Simulation summary

When the bimolecular gas-phase abstraction step SiH₃ + RhCl(CO)₂ → SiH₃Cl + Rh(CO)₂ is calculated with PBE0-D3(BJ)//ωB97X-D3(BJ) (remark: the same calculation in ωB97M-V missed its lab check on transition metals' reaction enthalpies), the ΔH of reaction at 298 K is -83.9 kJ/mol.

When the gas-phase dissociative electron attachment e⁻ + ZnMe(NMe2) → ZnMe + NMe2⁻ is calculated with ωB97M-V//ωB97X-D3(BJ) (remark: not checked against measurements), the E_th (thermochemical, 0 K) is 2.48 eV.